rhombohedral Cr$_4$GeSe$_8$ (R$\bar{3}$m), Pb on the Cr site (Pb$_\text{Cr}$) (site 2 of 2), 1 in every 8 substituted by HSE12s => total spin moment per cell 18.05 Bohr magnetons, max. atomic spin moment m$_s$ 3.321 Bohr magnetons
MgAl$_2$O$_4$ spinel, Cu on the Mg site (Cu$_\text{Mg}$), 12.5% Cu substitution by HLE17 => total spin moment per cell 1.004 Bohr magnetons, max. atomic spin moment m$_s$ 0.574 Bohr magnetons
Ca6MoO8 (Fm-3m), neutral Mo interstitial, 30-atom cell by HSE (remark: doubtful) => total spin moment per cell 4 Bohr magnetons, max. atomic spin moment m$_s$ 2.434 Bohr magnetons
HfO2 (P42/nmc), Gd substituting for Hf, 1 in 8 by rev-vdW-DF2+U+SOC => total spin moment per cell 5.972 Bohr magnetons, max. atomic spin moment m$_s$ 6.789 Bohr magnetons, highest atom-resolved orbital moment m$_L$ in absolute value 0.007 Bohr magnetons
monoclinic NbAs$_2$ (C2/m), Cr on the Nb site (Cr$_\text{Nb}$), 6.25% Cr substitution by TM => total spin moment per cell 1.001 Bohr magnetons, max. atomic spin moment m$_s$ 1.701 Bohr magnetons
tetragonal Zn$_2$TiO$_4$, Co on the Zn site (Co$_\text{Zn}$) (6-fold site), 1 in every 8 substituted by GGA-PBEsol => total spin moment per cell 3 Bohr magnetons, max. atomic spin moment m$_s$ 2.507 Bohr magnetons
galena (PbS) (Fm$\bar{3}$m), Mo on the Pb site (Mo$_\text{Pb}$), 1 in every 16 substituted by GGA-PBEsol (remark: doubtful: the moment doesn't fit the electron count, so bands are partly filled on this k-mesh) => total spin moment per cell 3.366 Bohr magnetons, max. atomic spin moment m$_s$ 1.849 Bohr magnetons
orthorhombic Y$_2$S$_2$Se (Immm), P on the S site (P$_\text{S}$), 1 in every 14 substituted by r²SCAN+D3(BJ)-ATM => total spin moment per cell 1 Bohr magnetons, max. atomic spin moment m$_s$ 0.530 Bohr magnetons